Computed values

AuPdSb2Sn6, slab cut parallel to the (100) plane, thickness: approx. 12 Å, indexing: ordered cell, substitution: Bi for outermost Sn by r²SCAN => work function 4.14 eV